Calculated properties

MoSe2 stack of 5 layers with layer stacking AbA BcB CaC AbA CaC, sites lettered from the bottom, sites lettered from the bottom, anions in capitals | rev-vdW-DF2 (remark: not checked against measurements; sensitive to the choice of valence shells) | vdW gap d_vdW between layers 1 and 2 from the bottom (atomic plane to atomic plane) 3.154 Å | vdW gap d_vdW between layers 2 and 3 from the bottom (atomic plane to atomic plane) 3.154 Å | vdW gap d_vdW between layers 3 and 4 from the bottom (atomic plane to atomic plane) 3.154 Å | vdW gap d_vdW between layers 4 and 5 from the bottom (atomic plane to atomic plane) 3.153 Å
a 5-layer stack of InSe in AbbA BccB AbbA CaaC AbbA stacking, sites lettered from the bottom, anions in capitals | optB86b-vdW (remark: not checked against measurements; sensitive to the choice of valence shells) | vdW gap d_vdW between layers 1 and 2 from the bottom (atomic plane to atomic plane) 3.012 Å | vdW gap d_vdW between layers 2 and 3 from the bottom (atomic plane to atomic plane) 3.010 Å | vdW gap d_vdW between layers 3 and 4 from the bottom (atomic plane to atomic plane) 3.011 Å | vdW gap d_vdW between layers 4 and 5 from the bottom (atomic plane to atomic plane) 3.013 Å
6-layer WSe2 with AbA BcB AbA BcB CaC BcB stacking, sites lettered from the bottom, anions in capitals | optB86b-vdW (remark: not checked against measurements; sensitive to the choice of valence shells) | vdW gap d_vdW between layers 1 and 2 from the bottom (atomic plane to atomic plane) 3.196 Å | vdW gap d_vdW between layers 2 and 3 from the bottom (atomic plane to atomic plane) 3.196 Å | vdW gap d_vdW between layers 3 and 4 from the bottom (atomic plane to atomic plane) 3.198 Å | vdW gap d_vdW between layers 4 and 5 from the bottom (atomic plane to atomic plane) 3.196 Å | vdW gap d_vdW between layers 5 and 6 from the bottom (atomic plane to atomic plane) 3.196 Å